{"compound": "Al5Rh6Hf", "space_group": "No. 12", "method": "DFT-r2SCAN", "density of states within about 0.4 eV of the Fermi level [states/eV per atom]": 0.382}
{"compound": "Si8C5Ge3", "space_group": "No. 8", "system": "As dopant on a Ge site (site 1 of 3), 1 in 6", "method": "DFT-PBEsol", "remark": "doubtful: it relaxed to a cell whose proportions differ from the given one's by over 8%", "density of states within about 0.4 eV of the Fermi level [states/eV per atom]": 0.167}
{"compound": "CoRuLaB2", "space_group": "No. 119", "system": "neutral B antisite on the Ru site, 25-atom cell", "method": "BLYP", "density of states within about 0.4 eV of the Fermi level [states/eV per atom]": 0.543}
{"compound": "Cu15GaPt16", "space_group": "No. 166", "method": "r²SCAN+SOC", "density of states within about 0.4 eV of the Fermi level [states/eV per atom]": 0.458}
{"compound": "Nb8Al", "space_group": "Fmmm", "system": "neutral Nb vacancy (next to 1 Al and 13 Nb), 36-atom cell", "method": "DFT-HSE06", "density of states within about 0.4 eV of the Fermi level [states/eV per atom]": 0.840}
{"compound": "AlNiRuTi", "space_group": "No. 216", "system": "neutral Al antisite on the Ni site, 32-atom cell", "method": "mBEEF", "density of states within about 0.4 eV of the Fermi level [states/eV per atom]": 0.644}
{"compound": "Zr3PAs", "space_group": "No. 63", "method": "MS0", "density of states within about 0.4 eV of the Fermi level [states/eV per atom]": 0.581}
{"compound": "Ti3Bi", "space_group": "C2", "system": "neutral Ti interstitial, 32-atom cell", "method": "rev-vdW-DF2", "density of states within about 0.4 eV of the Fermi level [states/eV per atom]": 1.172}
{"compound": "VAu3", "space_group": "I4/mmm", "method": "BEEF-vdW", "density of states within about 0.4 eV of the Fermi level [states/eV per atom]": 0.885, "largest spin moment on one atom [μB]": 2.373}
{"compound": "CuIrCa2N", "space_group": "No. 123", "system": "neutral Cu monovacancy, 30-atom cell", "method": "BEEF-vdW", "density of states within about 0.4 eV of the Fermi level [states/eV per atom]": 0.387}
{"compound": "scandium digermanide", "space_group": "No. 63", "system": "As dopant on a Ge site (next to 2 Ge and 6 Sc), 1 in 36", "method": "r²SCAN+SOC", "remark": "doubtful", "density of states within about 0.4 eV of the Fermi level [states/eV per atom]": 0.353}
{"compound": "Cu3CaO4", "space_group": "No. 65", "method": "DFT (LDA)", "density of states within about 0.4 eV of the Fermi level [states/eV per atom]": 0.369, "largest spin moment on one atom [μB]": 0.000}
{"compound": "Pd3Zr2Te10", "space_group": "No. 2", "system": "neutral Te monovacancy (site 5 of 5), 30-atom cell", "method": "HSE06+D3(BJ)", "remark": "doubtful: the average over energy may be far from the value at the Fermi level itself, and can even change the other way", "density of states within about 0.4 eV of the Fermi level [states/eV per atom]": 0.336}
{"compound": "VScF6", "space_group": "No. 225", "system": "neutral vanadium antisite on the Sc site, 32-atom cell", "method": "DFT-r2SCAN", "remark": "doubtful: the cells may be in different spin or electronic states, so their differences needn't come from the stated change", "density of states within about 0.4 eV of the Fermi level [states/eV per atom]": 0.434}
{"compound": "Cu6Pt", "space_group": "No. 148", "system": "neutral Pt monovacancy, 28-atom cell", "method": "HSE12s", "density of states within about 0.4 eV of the Fermi level [states/eV per atom]": 0.238}
{"compound": "Nb2CrFe3", "space_group": "R-3m", "method": "SCAN+rVV10", "density of states within about 0.4 eV of the Fermi level [states/eV per atom]": 1.253}
{"compound": "PtRh2Mg6", "space_group": "No. 164", "method": "DFT-HSE06", "density of states within about 0.4 eV of the Fermi level [states/eV per atom]": 0.234}
{"compound": "ordered ScP0.5As0.5", "space_group": "No. 123", "system": "Sn dopant on an As site, 1 in 8", "method": "optB88-vdW", "density of states within about 0.4 eV of the Fermi level [states/eV per atom]": 0.224}
{"compound": "AlFeMn7Ta3", "space_group": "No. 156", "method": "r²SCAN+rVV10", "density of states within about 0.4 eV of the Fermi level [states/eV per atom]": 0.858, "spin polarisation near the Fermi level [%]": 27.93, "largest spin moment on one atom [μB]": 1.915}
{"compound": "full-Heusler Fe2MnSi", "system": "Zn dopant on a Mn site, 12.5% Zn", "method": "DFT-PBEsol", "density of states within about 0.4 eV of the Fermi level [states/eV per atom]": 0.743, "spin polarisation near the Fermi level [%]": 73.92, "net spin moment of the cell [μB]": 19, "largest spin moment on one atom [μB]": 2.503}
{"compound": "Sc2Pt2Ga", "space_group": "Immm", "method": "DFT-r2SCAN", "density of states within about 0.4 eV of the Fermi level [states/eV per atom]": 0.604}
{"compound": "Ni6PdPt", "space_group": "No. 123", "system": "Mn dopant on a Pd site, 1 in 4", "method": "DFT-PBEsol", "density of states within about 0.4 eV of the Fermi level [states/eV per atom]": 1.473, "spin polarisation near the Fermi level [%]": -47.42, "net spin moment of the cell [μB]": 21.31, "largest spin moment on one atom [μB]": 3.207}
{"compound": "Zr2InN", "space_group": "P63/mmc", "system": "F substituting for N, 1 in 8", "method": "DFT-HSE06", "density of states within about 0.4 eV of the Fermi level [states/eV per atom]": 0.344}
{"compound": "ordered Hf0.5Zr0.5Pd2In", "space_group": "No. 187", "system": "neutral Zr self-interstitial, 32-atom cell", "method": "r²SCAN+SOC", "density of states within about 0.4 eV of the Fermi level [states/eV per atom]": 0.505}
{"compound": "PtCo3Sc2", "space_group": "No. 194", "method": "DFT-HSE06", "density of states within about 0.4 eV of the Fermi level [states/eV per atom]": 0.406, "spin polarisation near the Fermi level [%]": -17.64, "largest spin moment on one atom [μB]": 1.862}
{"compound": "PtCo2Hf5", "space_group": "No. 69", "system": "Pd dopant on a Pt site, 1 in 4", "method": "DFT-PBEsol", "density of states within about 0.4 eV of the Fermi level [states/eV per atom]": 1.059}
{"compound": "SnCuZr", "space_group": "No. 186", "system": "neutral Zr monovacancy, 36-atom cell", "method": "DFT-r2SCAN", "density of states within about 0.4 eV of the Fermi level [states/eV per atom]": 0.361}
{"compound": "NiAs-type CuSn", "system": "Si dopant on a Sn site, 1 in 16", "method": "BEEF-vdW", "density of states within about 0.4 eV of the Fermi level [states/eV per atom]": 0.374}
{"compound": "Sn4AlAg3Sr2", "space_group": "No. 115", "method": "DFT-HSE06", "density of states within about 0.4 eV of the Fermi level [states/eV per atom]": 0.224}
{"compound": "Heusler Co2MnGa", "space_group": "Fm-3m", "system": "Si substituting for Ga, 1 in 8", "method": "DFT-PBEsol", "density of states within about 0.4 eV of the Fermi level [states/eV per atom]": 0.628, "spin polarisation near the Fermi level [%]": 63.10, "net spin moment of the cell [μB]": 33.38, "largest spin moment on one atom [μB]": 2.810}
{"compound": "Ru7Zr4Ge6", "space_group": "No. 229", "system": "Sb dopant on a Ge site, 1 in 12", "method": "DFT-r2SCAN", "density of states within about 0.4 eV of the Fermi level [states/eV per atom]": 0.503}
{"compound": "Pt14CrMo", "space_group": "No. 123", "system": "neutral B in an interstitial position, 32-atom cell", "method": "DFT-PBEsol", "density of states within about 0.4 eV of the Fermi level [states/eV per atom]": 1.024, "spin polarisation near the Fermi level [%]": 16.64, "net spin moment of the cell [μB]": 4.37, "largest spin moment on one atom [μB]": 2.464}